Calculated properties

Task: estimate the r2SCAN+rVV10 result for YB (space group P6₃/mmc).
Answer: formation enthalpy -0.43 eV atom⁻¹

Task: estimate the r²SCAN result for Zr₅Al₃C₇ (space group P3m1).
Answer: volume per atom 12.5 Å3/atom

Q: What does HSE give for BaGa2SnO6 (space group P63/m)?
A: The calculated E_g is 4.80 eV.

Task: estimate the r2SCAN+rVV10 result for NaMgPdAgSb2 (space group Pmm2).
Answer: reflectance difference between polarizations at 633 nm 14 points and a* − b* 59